When layered LiCoO2 (space group R-3m) is calculated with G0W0 with the Bethe-Salpeter equation (from r²SCAN), the calculated E$_{g}$^opt (G0W0+BSE) is 1.51 eV, the lowest zero-momentum exciton energy E$_{X}$ (G0W0/BSE) is 1.56 eV and the calculated binding energy of the exciton associated with the optical gap is 1.44 eV.
When GeSi$_{2}$O$_{6}$ (space group I$\bar{4}$2d, No. 122) is calculated with G0W0 with the Bethe-Salpeter equation (from r²SCAN), the calculated E$_{g}$^opt (G0W0+BSE) is 7.63 eV, the lowest zero-momentum exciton energy E$_{X}$ (G0W0/BSE) is 7.63 eV and the calculated binding energy of the exciton associated with the optical gap is 1.39 eV.